Simulation summary

At the HSE06 ΔSCF on r²SCAN+rVV10 geometries level, an Ir atom (in C10H14IrO4; bonded to 4 O, and to 2 O of the surface) of the adsorbed product of the step O-H* + Ir(acac)3 → O-Ir(acac)2* + Hacac on (-111)-oriented monoclinic HfO2 after surface hydroxylation (2.3 × 10¹⁴ terminal and 2.3 × 10¹⁴ bridging OH groups/cm²) (coverage = 0.76/nm2) (remark: not checked against measurements; the product may have lower forms; less sure for a transition metal in a compound) shows a core-level Ir 4f7/2 binding-energy shift (relative to Ir bonded to 6 O in gaseous Ir(acac)3) of 0.21 eV.
At the PBEsol ΔSCF on r²SCAN+rVV10 geometries level, an Ir atom (bonded to 5 C, and to 3 Ir of the surface) of intact adsorbed (1,5-cyclooctadiene)(ethylcyclopentadienyl)iridium on uncovered (111) face of iridium (coverage = 0.63/nm2) (remark: not checked against measurements; partly dissociated, with a bond stretched by over 18%; less sure for a transition metal in a compound) shows a core-level Ir 4f7/2 binding-energy shift (relative to Ir bonded to 9 C in gaseous Ir(EtCp)(cod), after adding the adsorbate-free surface's work function) of -0.07 eV.